{"compound": "reaction H2O + GeH(OH)2(SiH3) → H2 + Ge(OH)3(SiH3) in aqueous solution", "system": "undissociated solutes at 1 mol L⁻¹ in pure water, no explicit solvent molecules", "method": "PBE0-D3(BJ)/SMD//B3LYP-D4", "remark": "checked against only a few measurements", "Δ_rG(25 °C) [kJ/mol]": -19.6}